Calculated properties

formula & space group & system & functional & remark & result \\
\hline
IrTi & Pm-3m, No. 221 & at p = 8 GPa & DFT (r2SCAN) & doubtful & mean Fermi velocity ⟨vF⟩ 3.007 10⁵ m/s \\
C16H24Br4CuN2 & C2, No. 5 & - & N12 & doubtful: it includes the strain energy of another functional's geometry & heat of formation -0.21 eV atom⁻¹ \\